Computed values

Formula & Space group & Theory & Remark & E$_{f}$ [eV/atom] \\
\hline
ReMoTe$_{4}$ & P$\bar{6}$m2, No. 187 & rev-vdW-DF2 & - & 0.0 \\
Bi$_{3}$Te$_{2}$S & P$\bar{3}$m1, No. 164 & PBE+rVV10L & doubtful: it includes the strain energy of another functional's geometry & -0.2 \\
InSi$_{2}$SbO$_{8}$ & I$\bar{4}$m2, No. 119 & vdW-DF-C09 & - & -2.0 \\
Pb$_{2}$CoZnS$_{4}$ & P4/mmm, No. 123 & r2SCAN & doubtful: it includes the strain energy of another functional's geometry & -0.4 \\
ordered In$_{0.5}$Ga$_{0.5}$Sb$_{0.375}$As$_{0.625}$ & P3m1, No. 156 & PBE & - & -0.2 \\
GeHfO$_{4}$ & P$\bar{4}$2$_{1}$m, No. 113 & PBEsol & - & -2.6 \\
LiPS$_{3}$ & C2/m, No. 12 & PBE & - & -0.6 \\
CaCNi$_{3}$ & Pm$\bar{3}$m, No. 221 & MACE-MPA-0 (machine-learned potential) & - & -0.1 \\
Ge$_{2}$BiSb$_{3}$Te$_{8}$ & Cm, No. 8 & MACE-MPA-0 (machine-learned potential) & - & -0.1 \\
BaAl$_{2}$ZrO$_{6}$ & Imm2, No. 44 & LDA & doubtful: it includes the strain energy of another functional's geometry & -3.4 \\
PbFe$_{2}$HfO$_{6}$ & R32, No. 155 & RPBE & doubtful: it includes the strain energy of another functional's geometry & -1.4 \\
In$_{2}$GaAs$_{3}$ & Cc, No. 9 & PBEsol+D3(BJ) & - & -0.2 \\
HfZrO4 & Pc & PBEsol & - & -3.6 \\
HfTa$_{2}$Fe & P4/mmm, No. 123 & PBE & doubtful: it includes the strain energy of another functional's geometry & 0.0 \\
SrLu$_{2}$Mn$_{2}$O$_{7}$ & C2/m, No. 12 & PBE+U & - & -3.1 \\
K$_{2}$BiNbO$_{6}$ & P4/mmm, No. 123 & PBEsol & - & -1.9 \\